Calculated properties

KCa3N12 [P6/mmm]
functional: DFT-PBEsol
theoretical density: 2.59 g/cm3
E_hull (compound itself excluded from the hull): -7 meV/atom
Fermi-level density of states: 0.47 per eV per atom